Task: estimate the LDA result for Li substituting for Mg (4-fold site) in Mg6YAg4 in P-6m2 (1 in 18) (remark: doubtful: it includes the strain energy of another functional's geometry).
Answer: ΔE_sub 0.07 eV

Task: estimate the HSE result for ScZrTiAl in P4/nmm (remark: doubtful: it includes the strain energy of another functional's geometry).
Answer: formation energy -0.22 eV per atom

Task: estimate the r2SCAN+D3(BJ) result for ZrSn3Se8 in P2/m.
Answer: Sn–neighbour distance averaged over the 6 closest atoms 2.713 angstrom

Q: What does SCAN0 give for a neutral La vacancy in NaLaSe2 in R-3m (52-atom cell)?
A: The calculated largest energy gap near the Fermi level is 2.286 eV, the calculated E_LUMO − E_HOMO is 1.292 eV, the net spin magnetic moment per cell is 3 μB and the largest on-site spin moment is 0.299 μB.

Q: What does PET-OMat-S (machine-learned potential) give for CsTl2NbTe2Se2 in #42?
A: The S-wave velocity of the polycrystalline material is 1.055 km/s and the θ_D from elastic constants is 104.0 K.

Task: estimate the HSE result for a (11-20) slab of Sc4Pt2CuZn in #166 (9.2 Å film).
Answer: calculated energy band gap 0.00 eV

Task: estimate the GGA-PBEsol result for the neutral Mg vacancy (VMg) in Ca5MgGa2 in #69 (32-atom cell).
Answer: electronic density of states near the Fermi level (within about 0.4 eV) 0.883 states/eV per atom

Task: estimate the GGA-PBEsol result for a (0 1 0) slab of PbSnS2 in #12 (4.1 Å film).
Answer: electron affinity 3.32 eV

Task: estimate the r2SCAN+D3(BJ) result for Cs2PdS2 in #36.
Answer: directionally averaged hole effective mass (harmonic mean) 1.381 m0

Task: estimate the GGA-PBEsol result for Hf substituting for V in A15 V3Pt in Pm-3n (1 in 24).
Answer: electronic density of states near the Fermi level (within about 0.4 eV) 1.198 states/eV per atom

Q: What does LDA give for wurtzite GaN?
A: The calculated largest energy gap near the Fermi level is 2.049 eV and the calculated E_LUMO − E_HOMO is 2.049 eV.
In experiments on it, the band gap is 3.4 eV (2H).

Q: What does r²SCAN give for a N-on-O substitution (NO) (3-fold site) in AgPd2AuO4 in #10 (1 in 12)?
A: The calculated E_LUMO − E_HOMO is 0.000 eV.